formula	space group	system	theory	remark	result
HfZrO4	Pc	Sr on Hf's site, polar orthorhombic phase, Hf and Zr in alternate (001) planes, charge -2, atom: Zr with 7 O at 1.99 to 2.36 Å, 3.7 Å from the defect	PBEsol ΔSCF on r²SCAN geometries	such values missed their lab check, which had only other elements	EB(Zr 3d) − EB(Zr 3d, perfect crystal) -0.48 eV
orthorhombic Hf₀.₅Zr₀.₅O₂(100)/amorphous SiO₂ stack	-	Zr atom (bonded to 7 O at 2.06 to 2.39 Å and 1 H at 2.15 Å; bonded to the added H; 6.1 Å into the orthorhombic Hf0.5Zr0.5O2 from the interface) at interstitial H (charge -1; 4.1 Å into the orthorhombic Hf0.5Zr0.5O2 from the interface) in a stack	HSE06 ΔSCF	atoms' shifts narrowly missed their lab check; one small model of the interface; the alloy is an ordered stand-in	Zr 3d binding energy shift with respect to the same atom without the defect -0.14 eV